| Formula | Space group | System | measured | Theory | Remark | Result |
|---|---|---|---|---|---|---|
| Mo2STe3 | P3m1, #156 | +3% biaxial strain parallel to (0001) | - | vdW-DF-cx | - | calculated band-gap energy 0.00 eV |
| rocksalt CaO | Fm-3m, #225 | uniaxially strained by -1.2% along [110] | unstrained CaO (NaCl type, Fm-3m): band gap = 7.0 eV (approximate value) | HSE06 | - | calculated band-gap energy 5.27 eV |
| Ge5SnS5Te | P3m1 | - | - | SevenNet-l3i5 (machine-learned potential) | - | elastic constant C44 4.21 GPa; Poisson's ratio from the Hill-averaged bulk and shear moduli 0.352; polycrystalline longitudinal sound velocity 2.147 km/s; speed of sound (shear waves, polycrystal) 1.026 km/s; Debye temperature from elastic wave velocities 115.5 K |
| CoPd2Ge4 | C2/m, #12 | - | - | r²SCAN | - | density 8.491 g/cm3; average distance from each atom to its closest neighbor 2.425 Å; length of lattice vector a 12.10 Å; cell parameter along the b axis 3.233 Å; length of lattice vector c 6.261 Å; ∠(a, c) of the conventional cell 116.1 ° |
| Bi2RuFeO6 | Cm, #8 | - | - | MACE-MPA-0 (machine-learned potential) | without LO-TO splitting | ω_max(Γ) 549 cm^-1 |
| C8H7BrO2 | P-1, #2 | under 4 GPa pressure | - | r2SCAN+D3(BJ) | - | maximum first-shell bond length around carbon 1.458 Å; ΔV/V0 -16.51 % |
| Au3VS3Te | R3m, #160 | - | - | PBEsol | doubtful | average ε∞ 10.17; static refractive index n(0) averaged over directions 3.189 |
| Mg6Pd4ZnCdSi4 | Cm, #8 | - | - | PBEsol | - | DOS within ~0.4 eV of EF 0.276 states/eV per atom |
| Ga2Al2PAs3 | P3m1, #156 | - | - | LC-ωPBE | - | calculated minimum direct band gap 6.615 eV |
| SrZrTeO6 | P312 | at 3 GPa | - | TPSS | - | calculated minimum direct band gap 3.025 eV |
| Cu3CS4 | I-42m, #121 | - | - | r2SCAN-L | doubtful: the average over energy may be far from the value at the Fermi level itself, and can even change the other way | DOS within ~0.2 eV of EF 0.650 states/eV per atom |
| Sn2PtTe6 | P-3m1, #164 | - | - | rev-vdW-DF2 | - | elastic constant C33 62.77 GPa; elastic constant C44 10.25 GPa; Poisson's ratio from the Hill-averaged bulk and shear moduli 0.373 |
| CaTiCl6 | R-3, #148 | - | - | r²SCAN | - | Hill shear modulus 13.96 GPa; isotropic Young's modulus in the Voigt–Reuss–Hill (VRH) scheme 34.41 GPa; elastic constant C11 37.64 GPa; elastic constant C12 6.61 GPa; elastic constant C13 16.00 GPa |
| CaInVF6 | P312, #149 | uniaxially strained by +2% along [0001] | - | LDA+U | - | largest local magnetic moment (spin contribution) 1.842 Bohr magnetons |
| Mo2FeB2 | P4/mbm, #127 | - | - | PBEsol+DMFT | - | calculated band-gap energy 0.00 eV |
| SrPtF6 | Fm-3m, #225 | (001) in-plane biaxial strain of +4.5%, no out-of-plane cell relaxation | - | HSE06 | - | calculated minimum direct band gap 4.733 eV; strain-induced change in total energy 26.32 meV atom⁻¹; average in-plane stress (tensile positive) 4.198 GPa |
| S | P21/c | at 3 GPa | - | HSE06+D3 | - | calculated minimum direct band gap 3.116 eV |
| La5ScSb6 | C2/m, #12 | - | - | PET-OMAD-S (machine-learned potential) | - | formation energy -1.05 eV/atom |
| BaTl2Se2O8 | R-3m, #166 | [0001]–[11-20] shear strain: +5.4% | - | PBEsol | - | effective mass of electrons 0.58 m_e |
| Ta3B2 | P4/mbm, #127 | -4.5% biaxial strain parallel to (110) | - | LDA | - | DOS within ~0.2 eV of EF 0.277 states/eV per atom |
| GaAlNBi | Pmn21, #31 | +3.6% biaxial strain parallel to (010) | - | rev-vdW-DF2 | - | DOS within ~0.2 eV of EF 0.291 states/eV per atom; average in-plane stress (tensile positive) 4.651 GPa |
| Zr3TaSn2 | P-3m1, #164 | - | - | HSE06 | - | DOS within ~0.2 eV of EF 0.383 states/eV per atom |
| Cr2S2ClI | Pmm2, #25 | - | - | HSE06 | - | net magnetic moment μ 1.00 Bohr magnetons per atom |
| Zr2V4Mo2Si3Ge | C2, #5 | - | - | PET-OMAD-S (machine-learned potential) | - | lowest Γ-point phonon frequency excluding acoustic modes (imaginary reported as negative) 116.2 cm^-1 |